Relaxed structures from a DFT study of interstitial B near the interface of SiO2 on Si(001) (model 2)

They can include metastable forms and reference structures, such as a clean host or a free molecule. Learned potentials proposed many of the starting structures, and made any amorphous part.

A periodic cell (BH12O168Si334, charge +1), relaxed in HSE06:
515
Lattice="12.1738 12.1738 0 -12.1738 12.1738 0 0.0833 -0.0539 29.9199" pbc="T T T"
H -0.068 8.157 0.067
H -0.066 20.341 0.078
Si -3.128 6.944 0.227
Si -3.125 19.117 0.225
Si 7.021 10.735 0.551
Si -5.146 10.754 0.551
Si 4.103 5.265 0.686
O -4.334 7.934 0.688
O 7.837 7.917 0.702
Si 4.11 17.425 0.695
Si -11.241 12.572 0.829
Si 0.933 12.578 0.842
O -3.564 17.738 0.944
O -3.582 5.578 0.962
Si -2.127 3.004 1.102
O 3.908 6.815 1.092
Si -1.026 7.747 1.106
Si -2.122 15.183 1.111
O 3.904 18.975 1.097
Si -1.026 19.922 1.11
Si 0.008 4.093 1.223
O -10.127 11.426 1.17
O 2.047 11.431 1.179
H -8.649 13.403 1.18
H 3.527 13.397 1.185
Si -7.263 13.935 1.248
Si 0.011 16.27 1.247
Si -1.263 11.64 1.28
Si 10.911 11.633 1.284
Si 4.915 13.924 1.251
O 2.992 9.105 1.915
O 2.995 21.275 1.91
Si 7.312 8.842 1.965
Si -4.857 8.852 1.957
Si -6.017 12.231 2.228
Si 6.156 12.217 2.23
Si 1.131 2.335 2.296
Si -3.438 4.587 2.254
Si 1.132 14.51 2.313
Si -3.436 16.767 2.254
Si 3.55 7.659 2.439
Si -7.434 15.941 2.38
Si 4.747 15.928 2.388
Si 3.552 19.83 2.439
Si -0.125 6.063 2.474
Si -1.176 9.649 2.479
Si -9.654 10.564 2.472
Si 2.518 10.566 2.481
Si -2.245 13.323 2.5
Si 9.925 13.32 2.496
Si -0.126 18.244 2.485
Si -1.178 21.82 2.488
Si -6.575 8.014 3.528
Si 5.593 8.011 3.533
Si -5.435 16.453 3.547
Si -3.137 9.194 3.632
Si 9.033 9.19 3.638
Si -7.811 11.501 3.624
Si 4.361 11.498 3.633
Si -4.237 12.84 3.648
Si 7.936 12.83 3.649
Si 6.743 16.443 3.554
Si 2.957 3.007 3.68
Si 1.795 6.676 3.708
Si 2.96 15.178 3.691
Si 1.798 18.852 3.715
Si -1.897 5.455 3.836
Si 0.637 10.221 3.844
Si -1.901 17.636 3.841
Si 0.642 22.391 3.841
Si -0.519 1.811 3.877
Si -0.523 13.989 3.891
Si -6.034 6.13 4.904
Si 6.138 6.131 4.907
Si -2.529 7.354 5.048
Si -7.223 9.728 5.031
Si 4.945 9.72 5.038
Si -3.672 11.002 5.026
Si 8.497 10.994 5.033
Si -8.488 13.345 4.976
Si 3.683 13.34 4.987
Si 7.315 14.646 5
Si -4.859 14.66 4.996
Si 2.397 4.839 5.051
Si 0.054 12.108 5.141
Si 2.397 17.013 5.057
Si -2.532 19.529 5.059
Si 0.055 24.279 5.132
Si -1.191 3.65 5.162
Si 1.227 8.427 5.177
Si -1.197 15.834 5.17
Si 1.231 20.603 5.181
Si 4.298 5.485 6.307
Si 4.3 17.655 6.308
Si -4.307 6.707 6.409
Si -0.67 7.89 6.436
Si -9.057 9.098 6.407
Si 3.108 9.095 6.414
Si -5.456 10.375 6.415
Si 6.712 10.361 6.421
Si -1.833 11.547 6.413
Si 10.345 11.535 6.41
Si -10.27 12.739 6.414
Si 1.899 12.738 6.43
Si -6.679 14.013 6.351
Si 5.495 13.999 6.357
Si -3.059 15.215 6.433
Si 9.124 15.197 6.425
Si -4.313 18.88 6.417
Si -0.666 20.06 6.441
Si 0.626 4.273 6.484
Si 0.624 16.449 6.494
Si 3.688 7.271 7.749
Si -6.06 12.207 7.745
Si -7.278 15.845 7.713
Si 4.895 15.833 7.71
Si 3.696 19.449 7.742
Si 1.262 2.401 7.762
Si -3.653 4.868 7.75
Si -0.025 6.09 7.813
Si -4.88 8.541 7.765
Si 7.287 8.53 7.78
Si -1.23 9.733 7.782
Si -9.677 10.926 7.771
Si 2.492 10.92 7.785
Si 6.103 12.185 7.75
Si -2.43 13.38 7.766
Si 9.747 13.359 7.766
Si 1.254 14.577 7.777
Si -3.663 17.054 7.773
Si -0.021 18.267 7.825
Si -1.227 21.9 7.787
Si -0.576 1.78 9.106
Si 3.08 3.049 9.099
Si -1.845 5.462 9.148
Si 1.837 6.718 9.116
Si -6.69 7.92 9.121
Si 5.471 7.916 9.14
Si -3.058 9.135 9.127
Si 9.119 9.115 9.134
Si 0.622 10.343 9.114
Si -7.863 11.583 9.112
Si 4.305 11.566 9.133
Si 7.933 12.742 9.12
Si -4.239 12.784 9.127
Si -0.593 13.97 9.124
Si 3.082 15.211 9.105
Si -5.476 16.432 9.131
Si 6.714 16.411 9.102
Si 1.851 18.892 9.116
Si 0.637 22.505 9.106
Si -1.845 17.641 9.163
Si 2.44 4.873 10.445
Si -6.03 6.092 10.436
Si 2.473 17.05 10.439
Si -1.221 3.597 10.45
Si 6.11 6.102 10.485
Si -2.44 7.322 10.474
Si 1.221 8.536 10.495
Si 4.888 9.748 10.506
Si -7.277 9.767 10.472
Si 8.535 10.929 10.507
Si -3.634 10.967 10.493
Si 0.016 12.149 10.501
Si -8.485 13.4 10.47
Si 3.673 13.379 10.487
Si -4.856 14.597 10.489
Si 7.303 14.556 10.454
Si -1.219 15.793 10.482
Si -2.431 19.493 10.503
Si 1.248 20.712 10.498
Si 0.038 24.31 10.487
Si 0.603 4.252 11.78
Si 4.27 5.485 11.804
Si -4.244 6.728 11.837
Si -0.635 7.954 11.84
Si -9.096 9.19 11.839
Si -5.461 10.377 11.836
Si -10.292 12.756 11.832
Si 5.501 13.949 11.849
Si 9.13 15.129 11.799
Si 0.636 16.436 11.774
Si 4.336 17.634 11.763
Si 3.032 9.205 11.85
Si 6.714 10.333 11.881
Si -1.806 11.538 11.876
Si 10.39 11.503 11.853
Si 1.849 12.759 11.855
Si -6.668 13.969 11.858
Si -3.041 15.188 11.866
Si -4.254 18.906 11.866
Si -0.602 20.113 11.852
Si 1.235 2.427 13.115
Si -3.662 4.816 13.071
Si -0.079 6.074 13.105
Si 3.64 7.33 13.111
Si 1.27 14.635 13.132
Si 4.941 15.819 13.147
Si 0.002 18.247 13.121
Si 3.784 19.496 13.056
Si -4.792 8.604 13.2
Si 9.712 13.297 13.187
Si -2.432 13.354 13.232
Si -7.288 15.833 13.16
Si -3.636 17.069 13.173
Si 7.389 8.559 13.277
Si -1.197 9.742 13.306
Si -9.692 10.978 13.29
Si 2.395 10.962 13.317
Si -6.114 12.139 13.258
Si 6.024 12.109 13.255
Si -1.159 21.908 13.303
Si 1.932 18.881 14.28
Si -0.584 1.773 14.438
Si 1.752 6.764 14.361
Si 3.069 3.009 14.475
Si -1.909 5.415 14.457
Si -6.61 7.948 14.487
Si 5.464 7.999 14.504
Si -0.543 14.027 14.473
Si 3.124 15.207 14.469
Si -5.421 16.409 14.549
Si 6.769 16.41 14.512
Si -1.81 17.634 14.523
Si -4.279 12.711 14.589
Si 7.871 12.663 14.568
Si -3.022 9.176 14.694
Si 9.208 9.157 14.73
Si -7.877 11.504 14.735
Si 4.212 11.515 14.709
Si 0.676 22.547 14.694
Si 0.577 10.378 14.752
Si 2.354 4.919 15.608
Si 5.67 6.004 15.626
Si 2.63 17.155 15.649
Si -1.278 3.554 15.765
Si -5.781 6.18 15.782
Si 7.389 14.566 15.836
Si -1.132 15.828 15.843
Si 1.602 20.628 15.775
Si -2.767 7.113 15.857
Si -4.771 14.6 15.889
Si -2.173 19.455 15.943
Si -0.036 0.104 15.986
Si 1.073 8.367 15.957
Si -0.002 12.358 16.013
Si -8.519 13.445 15.955
Si 3.661 13.461 15.95
Si -7.181 9.598 16.093
Si 4.709 9.586 16.08
Si -3.634 11.019 16.14
Si 8.451 10.953 16.129
O -4.286 6.646 16.417
Si 0.505 4.434 16.945
Si 0.723 16.746 16.966
Si 4.306 18.195 16.995
Si -0.076 19.691 16.968
Si 3.869 6 17.061
Si -0.723 7.273 17.14
Si 10.083 12.37 17.23
Si -2.042 12.486 17.228
Si 5.559 14.135 17.191
Si -6.64 14.174 17.206
Si 9.319 14.685 17.183
Si -2.8 14.813 17.193
Si 3.061 8.248 17.312
Si -10.411 13.055 17.315
Si 1.795 13.142 17.347
Si 3.438 20.414 17.271
Si 6.575 10.018 17.444
Si -5.351 10.026 17.526
O -0.085 5.833 17.582
O 0.254 18.204 17.586
B -3.123 19.279 17.74
O -4.474 19.195 17.854
O 5.335 15.514 18.016
O -6.908 15.564 18.018
H -10.031 11.94 18.215
H 2.166 12.026 18.252
O 5.974 13.037 18.308
O -6.209 13.076 18.308
O -0.162 20.687 18.266
Si 1.393 2.946 18.483
Si 1.498 15.235 18.534
O -0.823 8.059 18.551
O -3.074 15.571 18.644
O -3.072 3.232 18.659
Si 4.166 4.359 18.693
Si 4.32 16.581 18.681
Si 6.984 8.141 18.864
O 2.9 8.47 18.931
O -2.421 19.544 18.884
O 3.098 20.636 18.87
O 2.836 3.504 19.019
Si -6.147 11.634 19.024
Si 5.936 11.592 19.012
O 2.946 15.797 19.045
O 10.007 9.983 19.069
O -2.237 10.168 19.111
O -3.335 7.858 19.347
Si -4.877 8.409 19.298
Si -1.408 20.758 19.275
O -5.862 7.111 19.425
Si 10.473 11.517 19.368
Si -1.674 11.66 19.373
O 5.743 7.347 19.539
Si -1.94 8.651 19.531
O -7.628 11.334 19.612
O 4.456 11.351 19.62
O 0.405 2.899 19.759
O -0.11 11.678 19.836
O 0.517 15.163 19.821
O -0.146 23.822 19.853
H 7.835 8.583 19.981
O 4.746 4.947 20.072
O 4.959 17.102 20.066
O 6.998 11.549 20.235
Si -3.283 15.412 20.249
O -5.11 11.721 20.266
Si 8.881 15.229 20.257
Si 2.803 8.309 20.55
H -5.108 9.205 20.525
O 7.875 13.998 20.527
O -4.263 14.167 20.53
Si 3.05 20.446 20.483
O 9.575 12.022 20.612
O -2.524 12.243 20.62
Si 5.489 18.523 20.615
Si 5.148 6.379 20.704
O -9.858 12.138 20.755
O 2.3 12.186 20.833
O -0.908 20.752 20.784
O -1.851 15.121 20.925
O -1.887 2.706 20.96
O -3.906 4.367 20.978
O 1.283 7.988 20.954
O -1.324 8.66 21.009
Si -8.52 11.236 20.953
Si 3.615 11.246 20.992
Si 8.073 12.469 21.014
Si -4.038 12.648 21.03
O -3.979 16.694 20.962
O 4.22 19.448 20.994
O 1.615 19.91 20.984
O 3.79 7.153 21.141
Si -0.301 2.699 21.189
O -8.918 9.7 21.185
O 3.21 9.707 21.224
Si -11.428 12.061 21.156
Si 0.72 12.094 21.175
Si -0.276 14.945 21.204
O 0.129 13.48 21.741
Si 0.173 19.991 21.703
O 0.219 1.285 21.76
Si -0.104 7.926 21.772
O -0.408 18.494 21.798
O -5.745 5.983 21.883
O -0.541 6.379 21.853
O -5.951 18.181 21.866
O 0.057 3.847 22.245
O -7.647 11.701 22.217
O 4.533 11.689 22.233
O 0.59 10.964 22.291
Si 7.382 16.905 22.296
Si -4.904 16.989 22.277
O 0.635 23.126 22.292
O 0.111 15.985 22.357
H 7.897 12.326 22.459
H -4.2 12.509 22.477
O -5.654 15.62 22.733
O 6.566 15.575 22.745
Si -0.197 5.263 22.954
Si -0.185 17.433 22.98
O 0.159 20.761 23.133
O 0.005 8.645 23.224
O -3.993 17.428 23.549
Si 0.055 22.327 23.549
O -3.891 5.157 23.574
Si -0.002 10.228 23.582
O 1.14 5.741 23.699
O -7.225 13.73 23.719
O 4.967 13.728 23.742
O 10.71 10.661 23.803
O -1.494 10.804 23.815
Si -7.592 12.165 23.758
Si 4.594 12.166 23.772
O 1.11 17.943 23.772
O -1.427 17.49 23.988
O -1.346 5.255 24.069
Si -6.111 14.826 24.074
Si 6.104 14.802 24.091
O -9.038 11.892 24.424
O 3.144 11.91 24.435
Si -2.742 4.744 24.644
O -6.475 11.381 24.604
O 5.717 11.383 24.612
Si -2.819 17.002 24.596
O -2.696 15.392 24.743
O -2.609 3.135 24.764
O -3.988 10.643 24.795
O 8.2 10.586 24.789
O 7.331 14.02 24.819
O -4.889 14.062 24.825
O 0.949 10.51 24.864
O 0.975 22.615 24.853
O 3.204 5.263 25.041
O 5.601 6.336 24.973
O -5.859 8.868 24.975
O 6.286 8.866 24.965
Si 9.721 11.046 25.028
Si -2.482 11.132 25.049
O 3.217 17.371 25.033
O 5.583 18.518 24.963
O -6.766 15.907 25.061
O 5.472 15.903 25.076
Si 1.616 5.407 25.192
O -2.566 12.747 25.235
O 9.648 12.665 25.205
Si 1.637 17.565 25.232
Si -5.47 10.386 25.358
Si 6.712 10.371 25.356
Si 8.83 14.046 25.444
Si 4.708 5.098 25.509
Si -9.798 10.956 25.491
Si 2.365 10.985 25.497
Si -3.393 14.123 25.453
Si 4.729 17.254 25.503
O 0.962 3.98 25.634
O 0.951 16.151 25.662
Si -6.143 7.585 25.895
Si 6.008 7.594 25.899
O -8.867 9.703 25.909
O 3.276 9.712 25.894
O -3.038 17.687 26.048
O -2.997 5.426 26.091
O 1.211 6.632 26.175
O -1.882 10.228 26.244
O 1.281 18.79 26.231
O -1.874 22.334 26.246
O -9.274 14.608 26.535
O 2.89 14.611 26.571
O -4.814 7.214 26.733
O 0.438 1.563 26.85
Si 1.377 2.905 26.779
O 7.325 7.266 26.772
Si 1.365 15.078 26.808
O -7.33 7.896 26.945
O 4.795 7.887 26.919
O -10.06 11.748 26.869
O 2.122 11.764 26.885
O 0.427 13.735 26.869
O 6.64 10.536 26.984
O -5.537 10.552 26.985
O 8.755 14.342 27.027
O -3.446 14.411 27.04
O 4.711 5.138 27.123
H -8.557 14.791 27.147
O 4.728 17.309 27.118
H 3.607 14.793 27.184
Si -3.917 5.999 27.293
Si -8.449 8.988 27.307
Si 3.69 8.988 27.288
Si -3.935 18.216 27.287
O -0.196 8.508 27.498
O -0.155 20.675 27.523
Si 1.045 7.431 27.575
Si -1.069 9.888 27.585
Si 1.088 19.602 27.617
Si -1.053 22.041 27.592
Si -11.287 12.399 27.681
Si 0.889 12.402 27.7
O -4.892 16.99 27.763
O 7.29 16.96 27.781
O 2.38 8.29 27.921
O -0.173 11.204 27.886
O -0.186 23.382 27.864
O 2.422 20.464 27.955
O -6.754 15.081 28.098
O 5.407 15.069 28.104
O 1.194 3.684 28.166
O 1.168 15.86 28.191
Si -6.421 16.672 28.159
Si 5.755 16.659 28.164
O -7.76 10.036 28.343
O 4.4 10.023 28.326
O 5.464 12.443 28.297
O -6.702 12.46 28.298
Si 5.807 10.847 28.367
Si -6.357 10.865 28.373
O -3.052 6.572 28.542
O -2.887 12.345 28.525
O 9.286 12.312 28.537
O -3.054 18.764 28.536
Si -3.319 13.904 28.553
Si 8.858 13.87 28.551
O 0.881 6.27 28.712
O -2.189 9.8 28.774
O 0.908 18.451 28.759
O -2.17 21.951 28.785
Si -6.331 13.84 29.062
Si 5.839 13.824 29.059
O -10.904 12.89 29.178
O 1.274 12.901 29.193
Si 1.296 4.799 29.305
O -4.739 13.975 29.314
O 7.433 13.956 29.298
Si 1.302 16.967 29.334
O -2.336 2.643 29.418
O -2.331 14.838 29.424
Si -2.787 11.107 29.602
Si 9.391 11.077 29.613
O -6.705 17.291 29.613
O 5.471 17.282 29.616
O 2.849 4.776 29.808
O 2.86 16.92 29.819
